First-principles data

Calculations on O as an interstitial at the interface of NiGe(212) on Ge(001) (1.55×10¹⁴ per cm²) with HSE06 (remark: another sort of site lies lower; a coarse k-mesh; an idealized interface; the same calculation in r2SCAN failed its lab check) yield a Δφ_Bn, doped minus clean interface of -0.02 eV.

With r²SCAN, we obtain for F as an interstitial at the interface of C49-TiSi2(021) on Si(110) (1.19×10¹⁴ per cm²) (remark: another sort of site lies lower; an idealized interface; this method failed its lab check) a Δφ_Bn, doped minus clean interface of -0.12 eV.

Calculations on P_Ge substitutional impurity at the PtGe2(100)∥Ge(001) interface (impurity sheet density 1.55×10¹⁴ cm⁻²) with r²SCAN (remark: the Fermi level reaches a band edge; a lone dopant may differ; an idealized interface; this method failed its lab check) yield a Δφ_Bn, doped minus clean interface of 0.00 eV.

With HSE06, we obtain for B_Si substitutional impurity at the WSi2(110)∥Si(111) interface (impurity sheet density 1.95×10¹⁴ cm⁻²) (remark: a lone dopant may differ; an idealized interface; the same calculation in r2SCAN failed its lab check) a Δφ_Bn, doped minus clean interface of 0.51 eV.

Calculations on In_Ge or In_Si substitutional defect at the PtSi(110)/Si0.5Ge0.5(111) interface (impurity sheet density 1.25×10¹⁴ cm⁻²) with r²SCAN (remark: the Fermi level reaches a band edge; an idealized interface; this method failed its lab check) yield a Δφ_Bn, doped minus clean interface of 0.00 eV.

With r²SCAN, we obtain for substitutional C on the N site at the ZrB2(0001)/GaN(0001) interface (impurity sheet density 0.71×10¹⁴ cm⁻²) (remark: an idealized interface; this method failed its lab check on Si and Ge) a Δφ_Bn, doped minus clean interface of -0.02 eV.

With r²SCAN, we obtain for Se in place of As at the interface of Pt(001) on GaAs(001) (1.56×10¹⁴ per cm²) (remark: a lone dopant may differ; an idealized interface; this method failed its lab check on Si and Ge) a Δφ_Bn, doped minus clean interface of 0.00 eV.

Calculations on Sb_Ge substitutional impurity at the NiGe(101)∥Ge(111) interface (impurity sheet density 0.9×10¹⁴ cm⁻²) with r²SCAN (remark: an idealized interface; this method failed its lab check) yield a Δφ_Bn, doped minus clean interface of 0.03 eV.

Calculations on W in place of Ti at the interface of TiN(001) on In0.5Ga0.5As(001) (1.44×10¹⁴ per cm²) with HSE06 (remark: the Fermi level reaches a band edge; a coarse k-mesh; an idealized interface; the same calculation in r2SCAN failed its lab check on Si and Ge) yield a Δφ_Bn, doped minus clean interface of -0.07 eV.

Calculations on Si→N substitution at the CoSi2(001)/Si(001) interface (0.5 ML Co model) (impurity sheet density 1.69×10¹⁴ cm⁻²) with HSE06 (remark: another sort of site lies lower; a lone dopant may differ; an idealized interface; the same calculation in r2SCAN failed its lab check) yield a Δφ_Bn, doped minus clean interface of -0.20 eV.

Calculations on Be in place of In at the interface of Au(001) on InP(001) (1.43×10¹⁴ per cm²) with HSE06 (remark: an idealized interface; the same calculation in r2SCAN failed its lab check on Si and Ge) yield a Δφ_Bn, doped minus clean interface of 0.51 eV.

With r²SCAN, we obtain for Ge_Si substitutional impurity at the Ti5Si3(0001)∥Si(111) interface (impurity sheet density 0.65×10¹⁴ cm⁻²) (remark: another sort of site lies lower; an idealized interface; this method failed its lab check) a Δφ_Bn, doped minus clean interface of -0.01 eV.

With r²SCAN, we obtain for O in place of As at the interface of ErAs(001) on GaAs(001), ending in As (0.78×10¹⁴ per cm²) (remark: the Fermi level reaches a band edge; an idealized interface; this method failed its lab check on Si and Ge) a Δφ_Bn, doped minus clean interface of -0.01 eV.

Calculations on Cl as an interstitial at the interface of C49-TiSi2(010) on Si(001) (1.69×10¹⁴ per cm²) with HSE06 (remark: another sort of site lies lower; a lone dopant may differ; an idealized interface; the same calculation in r2SCAN failed its lab check) yield a Δφ_Bn, doped minus clean interface of 0.22 eV.

With r²SCAN, we obtain for Sn in place of Si at the interface of MoSi2(110) on Si(111) (1.95×10¹⁴ per cm²) (remark: a nearly equal site gives another shift; an idealized interface; this method failed its lab check) a Δφ_Bn, doped minus clean interface of -0.04 eV.

With r²SCAN, we obtain for P_Si substitutional impurity at the NiSi(100)∥Si(111) interface (impurity sheet density 1.3×10¹⁴ cm⁻²) (remark: an idealized interface; this method failed its lab check) a Δφ_Bn, doped minus clean interface of -0.04 eV.

Calculations on In_Si substitutional impurity at the TiSi(001)∥Si(111) interface (impurity sheet density 1.95×10¹⁴ cm⁻²) with HSE06 (remark: a nearly equal site gives another shift; an idealized interface; the same calculation in r2SCAN failed its lab check) yield a Δφ_Bn, doped minus clean interface of 0.37 eV.

Calculations on F as an interstitial at the interface of NiGe(212) on Ge(001) (1.55×10¹⁴ per cm²) with r²SCAN (remark: another sort of site lies lower; the Fermi level reaches a band edge; an idealized interface; this method failed its lab check) yield a Δφ_Bn, doped minus clean interface of 0.03 eV.

Calculations on H interstitial at the PtSi(110)/Si0.5Ge0.5(111) interface (impurity sheet density 0.63×10¹⁴ cm⁻²) with r²SCAN (remark: another sort of site lies lower; the Fermi level reaches a band edge; an idealized interface; this method failed its lab check) yield a Δφ_Bn, doped minus clean interface of 0.00 eV.

Calculations on CoSi2(001)/Si(001) interface (sevenfold) with interstitial O (impurity sheet density 0.84×10¹⁴ cm⁻²) with r²SCAN (remark: another sort of site lies lower; an idealized interface; this method failed its lab check) yield a Δφ_Bn, doped minus clean interface of 0.01 eV.

With r²SCAN, we obtain for B_Si substitutional impurity at the ZrSi(001)∥Si(111) interface (impurity sheet density 1.95×10¹⁴ cm⁻²) (remark: a nearly equal site gives another shift; a lone dopant may differ; an idealized interface; this method failed its lab check) a Δφ_Bn, doped minus clean interface of 0.50 eV.

With r²SCAN, we obtain for interstitial hydrogen segregated at the TiN(111)/Si(111) interface (impurity sheet density 0.65×10¹⁴ cm⁻²) (remark: another sort of site lies lower; an idealized interface; this method failed its lab check) a Δφ_Bn, doped minus clean interface of 0.00 eV.

Calculations on Zn in place of Ga at the interface of ZrB2(0001) on GaN(0001) (0.71×10¹⁴ per cm²) with r²SCAN (remark: an idealized interface; this method failed its lab check on Si and Ge) yield a Δφ_Bn, doped minus clean interface of 0.00 eV.

With r²SCAN, we obtain for In_Ge or In_Si substitutional defect at the NiSi0.5Ge0.5(010)/Si0.5Ge0.5(001) interface (impurity sheet density 1.62×10¹⁴ cm⁻²) (remark: the Fermi level reaches a band edge; an idealized interface; this method failed its lab check) a Δφ_Bn, doped minus clean interface of 0.03 eV.